First-principles data

## MgSb2 (I4/mmm)
PET-OMat-S (machine-learned potential) results
remark: doubtful: it relaxed to a cell whose proportions differ from the given one's by over 8%
formation enthalpy: 0.0 eV per atom

## ordered Ga0.5Al0.5As0.5Sb0.5 (#156), -1% uniaxial deformation along [1-100]
SevenNet-0+D3(BJ) (machine-learned potential) results
ΔE vs. the undeformed cell: 0.468 meV/atom
uniaxial tensile stress (negative in compression): -0.581 GPa

## V6SiAs (Pm-3), -1% uniaxial strain along [001]
DFT-PBE results
average volume per atom: 13 Å^3/atom

## WSiC2 (#122)
MACE-MPA-0 (machine-learned potential) results
compression modulus: 193 GPa

## Hf5TaC4 (#164)
MACE-MPA-0 (machine-learned potential) results
remark: without LO-TO splitting
maximum zone-center phonon frequency (no LO-TO splitting): 607 cm-1

## CuGaAl (#47)
DFT-PBEsol results
average DOS within approximately ±0.2 eV of the Fermi level: 0.327 states/eV per atom
⟨vF⟩: 10.35 10⁵ m/s

## ScYO3 (#167)
DFT-PBEsol results
ρ_calc: 4.374 g cm⁻³
mean nearest-neighbor separation: 2.015 angstrom
unit-cell edge length a: 5.699 angstrom
experiment: ScYO3 (perovskite, Pnma): density 4.931 g/cm³ (from unit-cell volume)

## MnSiO3 (manganese metasilicate) (#148)
LDA+U results
remark: doubtful
directional harmonic mean hole mass ⟨1/mh*⟩⁻¹: 1.803 m_e

## YTaBr2Cl6 (#1), +0.5% uniaxial deformation along [001]
PBE+D3(BJ) results
longest center-to-vertex distance in the Br coordination polyhedron: 2.610 angstrom

## AuNiCd2Pb2 (#22)
AM05 results
Hill shear modulus: 20.56 GPa
Hill Young's modulus EH: 56.62 GPa

## ScAlN2 (R-3m)
DFT-r2SCAN results
calculated Eg (direct): 1.967 eV

## PtCoB2 (#11)
DFT-PBE results
calculated electronic band gap: 0.0 eV